With rev-vdW-DF2, we obtain for CH3NCCH(ads) on the mixed Sc–Si termination of ScSi(010) (unit cell edges c < a < b) a shortest bond from adsorbate C to surface Sc of 2.33 Å, a shortest bond from adsorbate C to surface Si of 1.92 Å, a shortest bond from adsorbate N to surface Sc of 2.30 Å, a longest C-H bond length within the adsorbate of 1.11 Å, a C-C bond length within the adsorbate of 1.40 Å and a longest C-N bond length within the adsorbate of 1.46 Å.